First-principles data

At the r2SCAN+U level, Ca$_8$Fe$_8$La$_8$Mn$_7$O$_{48}$V in P1 shows a largest atomic moment of 3.93 μB, a magnetisation of 0.77 T and a lead of parallel spins over the best other order of -5 meV per magnetic atom.